DFT results

According to DFT-HSE06, Mn2Sr2SbAsF2 (P4mm, #99) has a computed band gap of 1.39 eV.
At the HSE06 with spin-orbit coupling level, K2CsAs7P4 (P-1, #2) shows a computed band gap of 2.02 eV.